First-principles data

tetragonal SnRbCsF4 (I4mm) by r2SCAN+rVV10 -> volume 22.8 Å³ per atom
rhombohedral CrGaIn2O6 (R3) by r2SCAN+U -> volume 11.0 Å³ per atom
monoclinic PtIr5Rh4 (C2/m) by r²SCAN -> volume 14.1 Å³ per atom
ZrV14W (Cmmm) by r²SCAN -> volume 14.3 Å³ per atom
alluaudite-type NaMn3H2P3O12 by r2SCAN+U -> volume 10.9 Å³ per atom
monoclinic GaLaSe2 (Cm) by r2SCAN+rVV10 -> volume 24.7 Å³ per atom
Na2Li3FeO4 (Pnnm) by r2SCAN+U -> volume 10.7 Å³ per atom
SmBiO3 (C2/m) by r²SCAN -> volume 15.4 Å³ per atom